Simulation summary

[PET-OMat-S (machine-learned potential)] MgPb3Hg2Te6 in C2 (remark: without LO-TO splitting): highest-frequency Γ mode without LO–TO splitting = 212 1/cm